SnInNb4C2 in No. 187 | DFT-r2SCAN | shear elastic modulus 91.8 GPa | Young's modulus of elasticity 233 GPa | Poisson's ratio (μ) 0.27 | density ρ 8.24 g cm⁻³ | incompressibility K 169 GPa | universal anisotropy 0.17
Ag6AtCl5 in No. 12 | r²SCAN shifted to the HSE06 gap + spin-orbit coupling | RI at 589 nm (almost normal to the bc plane) 2.33 | n (E ∥ b, λ = 589 nm) 2.34 | RI at 589 nm (4° from the c axis) 2.37
Pt8Sr2Ge in No. 38 | DFT-r2SCAN | shear elastic modulus 54.9 GPa | Young's modulus of elasticity 147 GPa | Poisson's ratio (μ) 0.34 | density ρ 14.3 g cm⁻³ | incompressibility K 153 GPa | universal anisotropy 0.12
C30H10Eu4O26 in No. 2 | r²SCAN+rVV10 | C 2p electron count per atom (filled states) 2.4 | mean energy of the filled carbon 2p states measured from the valence band edge -5.06 eV | O 2p electron count per atom (filled states) 4.7 | mean energy of the filled oxygen 2p states measured from the valence band edge -3.27 eV